Simulation summary

NiF⁺ formation from gas-phase NiFCl (e⁻ + NiFCl → NiF⁺ + Cl + 2e⁻) by r2SCAN-D4//ωB97X-D3(BJ) (remark: not checked against measurements) -> reaction threshold energy from thermochemistry at 0 K 13.68 eV
NiSi (101) [Pnma, orthorhombic], outer planes as cut: Ni/Ni/Si/Si at depths of 0.0/0.1/0.2/0.8 Å, axes: 5.2 × 3.4 × 5.6 Å by RPBE//rev-vdW-DF2 (remark: not checked against measurements) -> work function 4.6 eV [observed: NiSi (Pnma): work function 4.82 eV]
gas-phase dissociative ionization e⁻ + YCl3(OMe2) → YCl3⁺ + Me2O + 2 e⁻ by r2SCAN-D4//ωB97X-D3(BJ) (remark: not checked against measurements) -> reaction threshold energy from thermochemistry at 0 K 11.71 eV
TaN [P-6m2, hexagonal], free-standing (11-20) slab, 0.44 nm thick,, number of atomic layers N = 3 by PBEsol on rescaled r2SCAN geometries (remark: not checked against measurements) -> energy per atom relative to the bulk crystal at 0 K 1.056 eV/atom, excess energy normalized by the nominal surface area at 0 K 3.49 J/m^2
clean m-ZrO2(-111), C atom (bonded to H and 2 C; one of 5 alike) of intact adsorbed aniline, surface coverage 0.75 nm⁻² by r2SCAN+rVV10 -> length of the C–H bond 1.08 angstrom, internuclear distance of the carbon-carbon bond 1.39 angstrom, z − z(top heavy atom of the adsorbate-free surface) 2.3 angstrom
amorphous Si3N4 with 4.3 NH2 and 4.3 NH per nm², (cyclopentadienyl)tris(dimethylamido)hafnium adsorbed on a full inhibitor layer of butyltrihydroxysilane (bound by Si(nBu)(OH)3 + NH2* → SiC4H11O3* + NH3; 3.4 per nm²), 1.16 nm² cell by transition-state theory on HSE06-D3(BJ)//r2SCAN+rVV10 (remark: not checked against measurements; one patch of a glass that a learned potential made; the slab has a lower form; with estimated vibrations) -> log10 of the molecular desorption rate constant in s⁻¹ at 150 °C 12.1
bare Si(100), with buckled dimers (p(2×2)), surface Si atom (bonded to 3 Si, and to Cl of the adsorbate; 0.3 Å below the adsorbate-free surface's top heavy atom) beside reacted SiH2Cl2 (split into ClH2Si (on Si) and Cl (on Si)), coverage 0.85 per nm² by HSE06 ΔSCF on r2SCAN+rVV10 geometries (remark: its lab check passed, but had no case like this; other products may be lower) -> silicon 2p3/2 ionisation energy referred to the adsorbate-free surface's vacuum level after calibration against a single measured line 105.17 eV, Si 2p3/2 binding energy shift relative to the substrate peak 0.87 eV
In-Ga-Zn oxide (amorphous, 3:2:1 metal atomic ratio), O atom (bonded to 2 In and 1 Ga at 1.85 to 2.25 Å), defect-free quenched configuration #1 by DFT-r2SCAN (remark: such values missed their lab check; a learned potential made the glass) -> electric quadrupole coupling constant C_Q of the O-17 nucleus 5.11 MHz, electric field gradient asymmetry parameter 0.32